| formula | space group | case | method | electron affinity (EA) [eV] |
|---|---|---|---|---|
| K3NS2O6·H2O(010) surface | P-1 | outermost layer OH, subsurface O, from the bulk band edges | r²SCAN | 0.4 |
| Ba5Ru2O10 | P63/mmc | (10-10) surface, ending in half a plane of Ba4O2 over 2 O, from the bulk band edges | r²SCAN | 2.0 |